When ordered Ba0.5Sr0.5TiN2 (space group P4mm, no. 99) is calculated with r²SCAN, the volume is 15.3 Å³ per atom.
When Br2ClLu (space group C2/m, no. 12) is calculated with r²SCAN+rVV10, the mean Bader basin volume (Lu) is 13.7 Å³, the mean Bader basin volume (Br) is 38.4 Å³ and the mean Bader basin volume (Cl) is 33.3 Å³.